DFT results

[HSE06 ΔSCF on r2SCAN+rVV10 geometries] a-Al2O3 (7.2 OH/nm²), surface O atom (bonded to H and Al, and to Zn of the adsorbate; 0.5 Å below the adsorbate-free surface's top heavy atom) beside the adsorbed product of the step O-H* + ZnEt2 → O-ZnEt* + C2H6, θ = 0.90 nm⁻² (remark: its lab check passed, but had no case like this; one small patch, and a learned potential made the glass; the surface is metastable, as it has a lower form; the product may have lower forms): O 1s binding energy (referenced to the vacuum level of the adsorbate-free surface, calibrated to one measured line) = 537.64 eV, E_B(O 1s) − E_B(substrate O 1s) = 1.65 eV
[PBEsol ΔSCF on r2SCAN+rVV10 geometries] hydroxylated monoclinic HfO2(-111) surface (2.3 terminal OH/nm², 2.3 bridging OH/nm²), surface O atom (bonded to 2 Hf, and to Ta of the adsorbate; 0.6 Å below the adsorbate-free surface's top heavy atom) beside the adsorbed product of the step O-Ta(NMe2)4* + H2O → O-Ta(NMe2)3(OH)* + HNMe2 (earlier: Ta(NMe2)5 binds at O-H and loses NMe2 as HNMe2), θ = 0.76 nm⁻² (remark: its lab check passed, but had no case like this; the product may have lower forms): O 1s binding energy (referenced to the vacuum level of the adsorbate-free surface, calibrated to one measured line) = 535.27 eV, E_B(O 1s) − E_B(substrate O 1s) = -0.08 eV
[HSE06 ΔSCF on r2SCAN+rVV10 geometries] a-SiO2 (4.1 OH/nm²), surface O atom (bonded to Si, and to Sb of the adsorbate; 0.3 Å below the adsorbate-free surface's top heavy atom; one of 2 alike) beside the adsorbed product of the step O-H* + O-Sb(OEt)2* → (O)2Sb(OEt)* + EtOH (earlier: Sb(OEt)3 binds at O-H and loses OEt as EtOH), θ = 0.69 nm⁻² (remark: its lab check passed, but had no case like this; one small patch, and a learned potential made the glass; the surface is metastable, as it has a lower form; the product may have lower forms; less sure, as electrons probably drifted into a level that the hole pulls down): O 1s binding energy (referenced to the vacuum level of the adsorbate-free surface, calibrated to one measured line) = 537.12 eV, E_B(O 1s) − E_B(substrate O 1s) = -1.05 eV
[PBEsol ΔSCF on r2SCAN+rVV10 geometries] hydroxylated wurtzite ZnO(0001), with 5.6 bridging OH per nm², surface O atom (bonded to H and Zn, and to Al of the adsorbate; 0.6 Å above the adsorbate-free surface's top heavy atom; one of 2 alike) beside intact adsorbed AlCl3, coverage 0.92 per nm² (remark: its lab check passed, but had no case like this; the slab has an unscreened polarization field; partly dissociated, with a bond stretched by over 18%; the slab's own field lowers the top's lines by roughly 0.2 eV against the substrate's; at best metastable, as a reacted form is lower; a bond of the surface opens): O 1s binding energy (referenced to the vacuum level of the adsorbate-free surface, calibrated to one measured line) = 535.31 eV, E_B(O 1s) − E_B(substrate O 1s) = 1.78 eV